Calculated properties

Compound & Space group & System & Functional & Remark & Result \\
\hline
1,3-CHD on Rh(111) with 3.0 preadsorbed CH2CHCH2 per nm² & - & 1.01 nm² cell, chd: 1,3-cyclohexadiene & r2SCAN+rVV10//rev-vdW-DF2 & the same calculation in rev-vdW-DF2 missed its lab check on clean surfaces; the layer rearranges into a higher form than its reference, and a lower one may exist; the slab's lower magnetic state isn't used & adsorption energy, with more negative values meaning stronger binding -1.69 eV; E_ads − E_ads(clean surface), positive if weaker 1.12 eV \\
rhombohedral AlLaO3 & R-3c & vanadium incorporated on the aluminum sublattice, μ_tot(q = 0) = 2 μB, μ_tot(q = -1) = 3 μB & HISS & such barriers missed their lab check, and real ones can be far lower & classical electron-capture energy barrier from the crossing of the configuration-coordinate curves, initial charge 0 0.01 eV; activation barrier for capture of an electron at charge 0, Marcus model 0.01 eV \\